DFT results

Crystal	Symmetry	System	Theory	Result
TaHfN2	P-3m1	tin-on-hafnium substitution (Sn_Hf), 1 of 9 replaced	r²SCAN+SOC	density of states within about 0.4 eV of the Fermi level 0.338 states/eV per atom
Sc2SiO5	I41/amd	neutral silicon vacancy (V_Si), supercell size: 32 atoms, reference: pure elements	r²SCAN	formation energy 16.04 eV
Al2Au3Sr3	P21/m	silver-on-gold substitution (Ag_Au) (8-fold site), 1 of 12 replaced	PBEsol	substitution energy 1.01 eV
NbOBrI2	C2/m	neutral Br vacancy, 30-atom cell	TASK	net spin moment of the cell 0.993 μB